Formula & Space group & Case & Method & Remark & Result \\
\hline
(11-20) SrRhAs surface & P6$_{3}$/mmc & d$_{slab}$ = 6.2 Å & DFT-LDA & doubtful: it includes the strain energy of another functional's geometry & surface formation energy 1.3 J m⁻² \\
In$_{2}$ScPd$_{3}$ & P4/mmm & - & HSE06 hybrid DFT & - & average DOS within approximately ±0.4 eV of the Fermi level 0.342 states/eV per atom \\
(11-20) Mg$_{4}$IrPtIn$_{2}$ surface & P-6m2 & d$_{slab}$ = 4.6 Å & PET-OMAD-S (machine-learned potential) & - & surface formation energy 0.9 J m⁻² \\
SrPt$_{3}$Ga$_{2}$ & P6/mmm & neutral Sr-site vacancy, 36 atoms/cell & r2SCAN meta-GGA & - & average DOS within approximately ±0.4 eV of the Fermi level 0.296 states/eV per atom \\
MgHgPb$_{2}$P$_{4}$ & I-4 & - & r2SCAN meta-GGA & - & volume 27 A^3/atom \\
RhNi$_{2}$Al$_{3}$ & P4/mmm & - & r2SCAN+rVV10 & - & average DOS within approximately ±0.4 eV of the Fermi level 0.400 states/eV per atom \\
wolframite-type MgWO$_{4}$ & P2/c & Ir atom occupying a W lattice site, 1-in-8 replacement & BLYP & doubtful: it includes the strain energy of another functional's geometry & substitution energy E$_{sub}$ 7.4 eV \\
rhombohedral graphite (C) & R-3m & Cl substituting for C, 1 in 50 & TASK & doubtful: the moment doesn't fit the electron count, so bands are partly filled on this k-mesh & cell spin magnetic moment 0.547 μ_B; largest atomic spin magnetic moment 0.048 μ_B \\
(010) Ti$_{3}$Mo$_{2}$Pt surface & Cmmm & d$_{slab}$ = 13.2 Å & MS-PBEl & - & vacuum work function 4.2 eV \\
(110) BeGeAs$_{2}$ surface & I-42d & d$_{slab}$ = 11.4 Å & r2SCAN meta-GGA & - & ionization energy 5.3 eV \\
RuRhCoAl$_{3}$ & P3m1 & Si atom occupying an Al lattice site (next to 6 Al, 3 Co, 2 Rh and 3 Ru), 1-in-18 replacement & r2SCAN meta-GGA & - & a 4.138 Å; c lattice constant 5.076 Å; mean distance between the dopant and its 14 nearest neighbours 2.681 Å; lattice volume change on a per-atom basis -0.505 % \\
CuAg$_{3}$Zn$_{2}$Si$_{2}$S$_{8}$ & P1 & - & HSE06 hybrid DFT & - & enthalpy of mixing ΔH$_{mix}$ from the Pmn21 end members Cu$_{2}$ZnSiS$_{4}$ and Ag$_{2}$ZnSiS$_{4}$ 9.136 meV atom⁻¹ \\